DFT results

MACE-MPA-0 (machine-learned potential) run on ThCr2Si2-type SrCo2P2 in I4/mmm, (101) surface, 7.1 Å film finished: surface energy = 1.21 J/m²
GGA-PBE run on (112̄0)-oriented WC-type WN surface, 5.7 Å thick finished: surface energy = 1.67 J/m²
GGA-PBEsol run on (100)-oriented Ag₃Sb surface in Pmmn, #59, 9.6 Å thick finished: surface energy = 0.65 J/m²
DFT-LDA run on (101)-oriented CuO surface in P4₂/mmc, #131, 10.3 Å thick (remark: doubtful: it includes the strain energy of another functional's geometry) finished: surface energy = 0.94 J/m²